the Ag3PTe4 (1 0 0) surface (No. 31) (d_slab = 13.0 Å) was studied in HSE06, where its computed band gap equals 1.27 eV. LiCu2TaSe2S2 (P2) was studied in HSE06, where its computed band gap equals 2.67 eV. Within HISS, an ultrathin sheet of Sb3AsSe6 (No. 11) (1-layer slab) is found to have a computed band gap of 1.39 eV. the CoPTe (0 1 0) surface (No. 29) (d_slab = 17.4 Å) was studied in PBEsol (remark: doubtful: the k-points may have missed a band edge, or a crossing of bands), where its computed band gap equals 0.29 eV.